{"compound": "tetragonal scheelite lutetium orthoniobate", "system": "at 5 GPa", "method": "rev-vdW-DF2", "computed minimum vertical band gap [eV]": 3.783}
{"compound": "ZrS2 (zirconium disulphide)", "system": "2D sheet, +4% uniaxial strain along a shortest lattice vector", "method": "r2SCAN", "valence band maximum below the vacuum level [eV]": 6.77}
{"compound": "cubic SrVO3", "space_group": "Pm-3m", "method": "PBEsol", "remark": "doubtful: the k-mesh, or the interpolation on it, may be too coarse", "near-E_F spin polarization [%]": 12.02, "largest local magnetic moment (spin contribution) [μ_B]": 0.293}
{"compound": "NiCu2Al2", "space_group": "R3m", "method": "EAM (force field)", "remark": "doubtful: it relaxed to a cell whose proportions differ from the given one's by over 8%", "volume per atom [Å^3/atom]": 13.7}
{"compound": "TaMoCo6", "space_group": "P4/mmm", "system": "at 5 GPa", "method": "EAM (force field)", "volume per atom [Å^3/atom]": 12.0}
{"compound": "Hg4S2SeTe", "space_group": "P3m1", "system": "P3m1 order with 20% unlike pairs", "method": "MACE-MPA-0 (machine-learned potential)", "volume per atom [Å^3/atom]": 30.5}
{"compound": "In2Te5 (diindium pentatelluride)", "space_group": "I4/m", "method": "PBEsol", "directionally averaged hole effective mass (harmonic mean) [m_e]": 0.282, "modulus of rigidity (Hill average) [GPa]": 15.46, "E_VRH [GPa]": 36.99, "elastic constant C11 [GPa]": 43.36, "elastic constant C12 [GPa]": 4.29}
{"compound": "Cd2AuAg", "space_group": "Fm-3m", "system": "on the lattice of Mg2AuAg", "method": "LDA", "density of states N(E) averaged over approximately E_F ± 0.2 eV [states/eV per atom]": 0.231, "⟨v_F⟩ [10⁵ m/s]": 15.04}
{"compound": "In2PSb", "space_group": "P-4m2", "method": "PET-OMAD-S (machine-learned potential)", "remark": "without LO-TO splitting", "highest Γ-point phonon frequency [cm⁻¹]": 281}
{"compound": "CsCl-type LiAg", "system": "-2% uniaxial strain along [110]", "method": "PBEsol", "density of states N(E) averaged over approximately E_F ± 0.2 eV [states/eV per atom]": 0.300, "strain energy per atom [meV/atom]": 1.007, "σ_uniaxial (tensile > 0) [GPa]": -0.707}
{"compound": "BAlP2", "space_group": "P-4m2", "method": "HSE06", "computed energy gap [eV]": 1.48}
{"compound": "In2AuP3", "space_group": "P3m1", "method": "PBEsol", "enthalpy of formation [eV/atom]": 0.01}
{"compound": "Ba2TiSnO6", "space_group": "Fm-3m", "system": "at 9 GPa", "method": "r2SCAN", "unit-cell parameter a [angstrom]": 8.004, "density ρ [g/cc]": 6.960, "⟨d_NN⟩ [angstrom]": 2.139, "minimum distance from Ba to its nearest neighbors [angstrom]": 2.830, "longest Ba–X distance (X = first-shell neighbor) [angstrom]": 2.830, "volume change [%]": -4.661}
{"compound": "Na2Mn3TaO8", "space_group": "R-3m", "method": "RPBE+U", "remark": "not the ground state", "density of states N(E) averaged over approximately E_F ± 0.4 eV [states/eV per atom]": 0.239, "near-E_F spin polarization [%]": 100, "largest local magnetic moment (spin contribution) [μ_B]": 3.909}
{"compound": "Ti4In2CO", "space_group": "P-3m1", "system": "-1% biaxial strain in the (0001) plane", "method": "PBEsol", "volume per atom [Å^3/atom]": 14.2}
{"compound": "IrInBi", "space_group": "F-43m", "method": "PBE", "volume per atom [Å^3/atom]": 23.6}
{"compound": "Ba2PbSnO6", "space_group": "P4/mmm", "method": "MACE-MPA-0 (machine-learned potential)", "volume per atom [Å^3/atom]": 15.6}
{"compound": "NbMoCo6", "space_group": "P4/mmm", "method": "PBE", "density ρ [g/cc]": 9.548, "⟨d_NN⟩ [angstrom]": 2.531, "unit-cell parameter a [angstrom]": 3.613, "unit-cell edge length c [angstrom]": 7.228, "avg. NN distance at the Nb site (12 neighbors) [angstrom]": 2.577}
{"compound": "TaSi4C5", "space_group": "P3m1", "method": "GFN1-xTB (tight binding)", "remark": "without LO-TO splitting", "highest Γ-point phonon frequency [cm⁻¹]": 807}
{"compound": "Sb3AsSe3", "space_group": "R3m", "system": "-1.2% uniaxial strain along [1-100]", "method": "r²SCAN+rVV10", "remark": "doubtful", "directionally averaged hole effective mass (harmonic mean) [m_e]": 0.871}
{"compound": "In4P3As", "space_group": "Cm", "system": "+0.5% biaxial strain in the (001) plane", "method": "GFN1-xTB (tight binding)", "volume per atom [Å^3/atom]": 27.1}
{"compound": "Ta5WC6", "space_group": "Cmmm", "system": "-1.5% uniaxial strain along [001], other dimensions held", "method": "PBE", "remark": "doubtful", "strain energy per atom [meV/atom]": 7.010}
{"compound": "CaWO4 (calcium wolframate)", "space_group": "I41/a", "method": "GLLB-SC", "computed minimum vertical band gap [eV]": 6.333}
{"compound": "GaAl3AsSb3", "space_group": "R3m", "method": "PBE", "enthalpy of formation [eV/atom]": -0.22}